bare platinum(111), reaction C2H3O2* + H2O → AcOH + OH* at a full inhibitor layer of acetic acid (bound by AcOH → C2H3O2* + ½ H2; 7.2 per nm²), in-plane cell area 1.67 nm² | RPBE//r²SCAN+rVV10 (remark: r2SCAN+rVV10 missed its lab check on layers' densities and losses) | ΔE_rxn (separated reactants → adsorbed products) -0.37 eV | net reaction energy with reactants and products at infinite separation -0.20 eV | energy of desorption of the volatile product 0.17 eV
amorphous HfO2 with 6.7 OH per nm², reaction Ge2H6 → GeH2(GeH3)* + H*, 1.19 nm² cell | rev-vdW-DF2//r²SCAN+rVV10 (remark: not checked against measurements; one patch of a glass that a learned potential made; other bonds change too; the product is barely a minimum) | ΔE_rxn (separated reactants → adsorbed products) 0.94 eV
TiN(100) (clean surface), reaction [C8H17O3P]H* + RuO4 → [C8H17O3P]RuO3(OH)* at a full inhibitor layer of octylphosphonic acid (bound by OctPO3H2 → PC8H18O3* + ½ H2; 5.0 per nm²), in-plane cell area 1.78 nm² | rev-vdW-DF2//r²SCAN+rVV10 (remark: not checked against measurements; its electronic state is in doubt) | ΔE_rxn (separated reactants → adsorbed products) -3.51 eV
beta-Si3N4 (0001) with 6.0 OH and 6.0 NH groups per nm², reaction O-H* + Mo(PhEt)2 → O-Mo(PhEt)(PhEt·H)* (Mo(PhEt)2 = bis(ethylbenzene)molybdenum), in-plane cell area 1.50 nm² | optB88-vdW//r²SCAN+rVV10 (remark: not checked against measurements; the slab has a lower form) | ΔE_rxn (separated reactants → adsorbed products) -0.60 eV
bare a-Al2O3, reaction HfCl4 → HfCl3* + Cl* at a full inhibitor layer of aniline (bound by aniline → C6H6N* + H*; 2.7 per nm²), in-plane cell area 1.11 nm² | ωB97M-V//r²SCAN+rVV10 (remark: not checked against measurements; one patch of a glass that a learned potential made; other bonds change too) | ΔE_rxn (separated reactants → adsorbed products) -0.82 eV
Si(100)-(2×1) with Cl-Si-Si-Cl surface dimers (one Cl per dimer atom), reaction Ru(tmm)(CO)3 → Ru(tmm)(CO)2* + CO (Ru(tmm)(CO)3 = tricarbonyl(trimethylenemethane)ruthenium), in-plane cell area 1.18 nm² | HSE06-D3(BJ)//r²SCAN+rVV10 (remark: not checked against measurements) | ΔE_rxn (separated reactants → adsorbed products) 1.07 eV | net reaction energy with reactants and products at infinite separation 1.23 eV | energy of desorption of the volatile product 0.16 eV
bare copper(111), reaction [C6H6N]* + Si2Cl6 → Cl* + [C6H6N]Si(SiCl3)Cl2 at a full inhibitor layer of aniline (bound by aniline → C6H6N* + ½ H2; 5.4 per nm²), less one molecule per cell,, in-plane cell area 1.48 nm² | rev-vdW-DF2//r²SCAN+rVV10 (remark: not checked against measurements) | ΔE_rxn (separated reactants → adsorbed products) -1.36 eV
bare cobalt(0001), reaction MoCl5 → MoCl4* + Cl* at a full inhibitor layer of trimethoxy(propyl)silane (bound by Si(nPr)(OMe)3 → SiC6H15O3* + ½ H2; 1.4 per nm²), less one molecule per cell,, in-plane cell area 1.47 nm² | r²SCAN+rVV10 (remark: not checked against measurements; its electronic state is in doubt; other bonds change too) | ΔE_rxn (separated reactants → adsorbed products) -5.21 eV
W native oxide, modeled as a-WO3 with 4.1 OH/nm², reaction C6H11* + H2 → C6H12 + H* at a full inhibitor layer of 3-hexyne (bound by hexyne + H* → C6H11*; 2.7 per nm²), in-plane cell area 1.46 nm² | optB88-vdW//r²SCAN+rVV10 (remark: r2SCAN+rVV10 missed its lab check on layers' densities and losses; one patch of a glass that a learned potential made) | ΔE_rxn (separated reactants → adsorbed products) -0.33 eV | net reaction energy with reactants and products at infinite separation -0.02 eV | energy of desorption of the volatile product 0.31 eV
bare Ru(0001), reaction HfCp2Me2 → C12H15Hf* + H* (by C-H scission; HfCp2Me2 = bis(cyclopentadienyl)dimethylhafnium) at a full inhibitor layer of butanal (bound by butanal → C4H7O* + ½ H2; 3.8 per nm²), less one molecule per cell,, 1.57 nm² cell | r²SCAN+rVV10 (remark: not checked against measurements) | ΔE_rxn (separated reactants → adsorbed products) -1.23 eV
bare molybdenum(110), reaction MoO2Cl2 → MoO2Cl* + Cl* at a full inhibitor layer of phenylphosphonic acid (bound by PhPO3H2 → PC6H6O3* + ½ H2; 2.0 per nm²), less one molecule per cell,, in-plane cell area 1.54 nm² | r²SCAN+rVV10 (remark: not checked against measurements) | ΔE_rxn (separated reactants → adsorbed products) -5.27 eV
a-MoO3 with 4.1 OH/nm² (Mo native oxide model), reaction [C5H4N]H* + HfCl4 → [C5H4N]HfCl3* + HCl at a full inhibitor layer of pyridine (bound by pyridine → C5H4N* + H*; 2.0 per nm²), less one molecule per cell,, in-plane cell area 1.46 nm² | optB88-vdW//r²SCAN+rVV10 (remark: not checked against measurements; one patch of a glass that a learned potential made) | ΔE_rxn (separated reactants → adsorbed products) 0.25 eV
bare tungsten(110), reaction Hf(NMe2)4 → Hf(NMe2)3* + NMe2* (Hf(NMe2)4 = tetrakis(dimethylamido)hafnium) at a full inhibitor layer of (3-aminopropyl)triethoxysilane (bound by APTES → SiC7H18NO2* + C2H5O*; 1.3 per nm²), in-plane cell area 1.48 nm² | r²SCAN+rVV10 (remark: not checked against measurements; a product has no bond to the surface, and might desorb; the reference layer relaxed to a lower form) | ΔE_rxn (separated reactants → adsorbed products) 0.70 eV
bare cubic TaN(100), distorted, reaction [C2H5O]* + HfCl4 → Cl* + [C2H5O]HfCl3 at a full inhibitor layer of ethanol (bound by EtOH → C2H5O* + ½ H2; 7.8 per nm²), less one molecule per cell,, 1.54 nm² cell | optB88-vdW//r²SCAN+rVV10 (remark: not checked against measurements; its electronic state is in doubt; the ideal slab's distortion is peculiar to this cell) | net reaction energy with reactants and products at infinite separation -0.01 eV
a-SiO2 with a surface OH coverage of 4.1 per nm², reaction O-[C5H10F3Si]* + Ru(EtCp)2 → O-Ru(EtCp)* + [C5H10F3Si]EtCp (Ru(EtCp)2 = bis(ethylcyclopentadienyl)ruthenium) at a full inhibitor layer of (dimethylamino)dimethyl(3,3,3-trifluoropropyl)silane (bound by SiMe2(C2H4CF3)(NMe2) + H* → SiC5H10F3* + C2H7N; 2.1 per nm²), in-plane cell area 1.45 nm² | optB88-vdW//r²SCAN+rVV10 (remark: not checked against measurements; one patch of a glass that a learned potential made; the slab has a lower form) | ΔE_rxn (separated reactants → adsorbed products) 2.02 eV | net reaction energy with reactants and products at infinite separation 3.67 eV
hydroxylated rutile SnO2(110) with terminal and bridging OH at 4.7 and 4.7 per nm² respectively, reaction Ru(tmm)(CO)3 → Ru(tmm)(CO)2* + CO (Ru(tmm)(CO)3 = tricarbonyl(trimethylenemethane)ruthenium), in-plane cell area 1.29 nm² | HSE06-D3(BJ)//r²SCAN+rVV10 (remark: not checked against measurements; sensitive to the slab's thickness) | ΔE_rxn (separated reactants → adsorbed products) 0.46 eV | net reaction energy with reactants and products at infinite separation 0.69 eV | energy of desorption of the volatile product 0.23 eV
bare Rh(111), reaction Ru(EtCp)2 → Ru(EtCp)* + EtCp* (Ru(EtCp)2 = bis(ethylcyclopentadienyl)ruthenium) at a full inhibitor layer of (dimethylamino)trimethylsilane (bound by SiMe3(NMe2) → SiC5H14N* + ½ H2; 2.0 per nm²), less one molecule per cell,, 0.99 nm² cell | r²SCAN+rVV10 (remark: not checked against measurements; r2SCAN+rVV10's magnetism here may be an artefact) | ΔE_rxn (separated reactants → adsorbed products) -1.86 eV
w-CoO(0001) with a bridging OH density of 5.7 × 10¹⁴ cm⁻² (Co native oxide model), reaction C4H12NSi* + H2 → C4H13NSi + H* at a full inhibitor layer of bis(dimethylamino)dimethylsilane (bound by SiMe2(NMe2)2 + H* → SiC4H12N* + C2H7N; 2.8 per nm²), in-plane cell area 1.40 nm² | rev-vdW-DF2//r²SCAN+rVV10 (remark: r2SCAN+rVV10 missed its lab check on layers' densities and losses; this method nearly closes the oxide's gap) | ΔE_rxn (separated reactants → adsorbed products) 0.96 eV | net reaction energy with reactants and products at infinite separation 1.58 eV | energy of desorption of the volatile product 0.62 eV
adsorbate-free (111) surface of CoSi2 whose outermost trilayer is Si-Co-Si, reaction MoCl5 → MoCl4* + Cl* at a full inhibitor layer of butanethiol (bound by BuSH → C4H9S* + H*; 3.6 per nm²), in-plane cell area 1.10 nm² | optB88-vdW//r²SCAN+rVV10 (remark: not checked against measurements; a product has no bond to the surface, and might desorb) | ΔE_rxn (separated reactants → adsorbed products) -1.65 eV
bare TiC(100), reaction Ru(EtCp)2 → C14H17Ru* + H* (by C-H scission; Ru(EtCp)2 = bis(ethylcyclopentadienyl)ruthenium), 1.21 nm² cell | RPBE//r²SCAN+rVV10 (remark: not checked against measurements) | ΔE_rxn (separated reactants → adsorbed products) 1.93 eV
a-Ta2O5/O-MoH(C5H5)2* with 4.7 OH nm⁻², formed via O-H* + MoCp2H2 → O-MoH(C5H5)2* + H2, reaction MoH(C5H5)2* + H2 → MoH2(C5H5)2* + H* (with that H on an atom that held the fragment, and then MoC10H12 leaves to the gas), in-plane cell area 1.27 nm² | r²SCAN+rVV10 (remark: not checked against measurements; one patch of a glass that a learned potential made; the precursor's own reaction is doubtful; the slab has a lower form) | ΔE_rxn (separated reactants → adsorbed products) -0.22 eV | net reaction energy with reactants and products at infinite separation 1.13 eV | energy of desorption of the volatile product 1.35 eV